| formula | space group | system | functional | remark | result |
|---|---|---|---|---|---|
| CuAl5 | P-3m1 | - | LDA | - | density of states within about 0.4 eV of the Fermi level 0.366 states/eV per atom |
| NbW3S7Se | Pm | - | r²SCAN+rVV10 | doubtful: the average over energy may be far from the value at the Fermi level itself, and can even change the other way | density of states within about 0.4 eV of the Fermi level 0.221 states/eV per atom |
| Ir5CoAl6 | Cmmm | uniaxial [100] strain of +2% | GGA-PBE | - | density of states within about 0.4 eV of the Fermi level 0.254 states/eV per atom; spin polarisation near the Fermi level 24.05 %; largest spin moment on one atom 0.680 μB; energy relative to the unstrained cell 4.828 meV/atom; uniaxial stress, positive in tension 5.766 GPa |
| Mn5Si3 | P6_3/mcm | uniaxial [11-20] strain of +1% | GGA-PBEsol | - | density of states within about 0.4 eV of the Fermi level 1.175 states/eV per atom; energy relative to the unstrained cell 1.181 meV/atom; uniaxial stress, positive in tension 3.825 GPa |
| Sb3AlB2P6 | Cm | with the lattice vectors of Ga3AlB2P6 | PBE+D3(BJ) | - | density of states within about 0.4 eV of the Fermi level 0.340 states/eV per atom |
| Ti7NbN8 | C2/m | -1% uniaxial strain along [100] | GGA-PBEsol | - | density of states within about 0.4 eV of the Fermi level 0.415 states/eV per atom; energy relative to the unstrained cell 1.214 meV/atom; uniaxial stress, positive in tension -4.069 GPa |
| ReWMo2O12 | I4mm | - | GGA-PBE | - | density of states within about 0.4 eV of the Fermi level 0.140 states/eV per atom |
| ReMo3S8 | Imm2 | - | GFN1-xTB (tight binding) | doubtful: it relaxed to a cell whose proportions differ from the given one's by over 8% | density of states within about 0.4 eV of the Fermi level 0.229 states/eV per atom |